With rev-vdW-DF2, we obtain for Si₄TiW (F222) a DOS near EF (about ±0.4 eV) of 0.345 states/eV per atom.

Calculations on Se substituting for P (next to 3 Ta and 3 W) in Ta2WVP4 (P3m1) (25% Se) with MS2 yield a DOS near EF (about ±0.4 eV) of 0.456 states/eV per atom.